Simulation summary

[mBEEF] ScMnSi (scandium manganese silicide) [P4/nmm, tetragonal], (100) slab, 9.4 Å thick layer (remark: doubtful: it includes the strain energy of another functional's geometry): surface energy per unit area = 1.86 J m-2
[r2SCAN] Sc2InN3 (scandium indium nitride) [Pmmn, orthorhombic]: formation energy = -1.42 eV/atom
[r2SCAN+SOC] ZrCuGe (zirconium copper germanide) [Pnma, orthorhombic], Sc substituting for Zr, 1/8 substitution: electronic density of states near the Fermi level (within about 0.4 eV) = 0.414 states/eV per atom
[r2SCAN+rVV10] ZrPtS3Te [P3m1, trigonal], neutral S antisite on the Te site, 24 atoms/cell: average outward displacement of the defect's nearest neighbors = -0.051 Å, largest host-atom relaxation distance = 0.154 Å
[HSE06] wurtzite-stannite copper cadmium tin sulfide, Bi substituting for Cd, 1/4 substitution (remark: doubtful): computed largest energy gap near the Fermi level = 1.015 eV; vs lab value: undoped Cu2CdSnS4 (I-42m): band gap 1.37 eV
[r2SCAN] Sc2Mn2Ga2C [C2/m], (010) surface, 6.6 Å film: electronic density of states near the Fermi level (within about 0.2 eV) = 0.563 states/eV per atom, spin polarization near the Fermi level = 5.82 %, maximum atom-resolved spin moment = 3.266 Bohr magnetons
[r2SCAN] Sr2ZnGa4Ge3 (strontium zinc gallium germanide) [P-4m2, tetragonal], neutral vacancy on the Ge sublattice (4-fold site), 40 atoms/cell: average outward displacement of the defect's nearest neighbors = -0.076 Å, largest host-atom relaxation distance = 0.086 Å
[PBEsol] Co5InAl4 [P4/mmm], (110) surface, 4.0 Å film: vacuum work function = 4.51 eV